First-principles data

[r²SCAN] Re3Se5S, two-dimensional structure (remark: doubtful): E_vac − E_F = 4.77 eV
[PBEsol] Ge2PbC3, two-dimensional structure, strained +2.4% along both in-plane axes (remark: doubtful): E_vac − E_F = 4.33 eV
[PBE] C, two-dimensional structure: E_vac − E_F = 4.25 eV
[PW91] MoNbS4, two-dimensional structure: E_vac − E_F = 6.08 eV
[LDA] NbSSe, two-dimensional structure (remark: doubtful): E_vac − E_F = 6.01 eV
[PBE] Fe2PCl, two-dimensional structure, ε_xx = +1%, other strain components zero, x ∥ shortest lattice vector (remark: doubtful: the cells may differ in a second way, such as a distortion that only some of them made, so their differences needn't come from the stated change): E_vac − E_F = 5.49 eV
[WC] VS2, two-dimensional structure, lattice fixed to that of TaS2: E_vac − E_F = 5.74 eV
[PBE] Re2SSe3, sheet (remark: doubtful): E_vac − E_F = 3.96 eV
[SCAN] MoTaSe4, two-dimensional structure, in-plane uniaxial ε = +2%, ⊥ shortest lattice translation, other dimensions kept constant: E_vac − E_F = 5.65 eV
[PBE] CoTe2, two-dimensional structure: E_vac − E_F = 4.91 eV
[PBE] TeMoO6, two-dimensional structure (remark: doubtful): E_vac − E_F = 9.42 eV
[PBEsol] HfTe2, two-dimensional structure: E_vac − E_F = 4.77 eV
[rVV10] RhO2, two-dimensional structure, lattice fixed to that of PtO2: E_vac − E_F = 7.01 eV
[r²SCAN] MoTaS4, two-dimensional structure: E_vac − E_F = 6.09 eV
[LDA] Cd2Sn2S3Te, two-dimensional structure, lattice fixed to that of Sn2Ge2S3Te (remark: doubtful): E_vac − E_F = 4.68 eV
[PBE] PbHfTe2Se2, two-dimensional structure (remark: doubtful): E_vac − E_F = 5.30 eV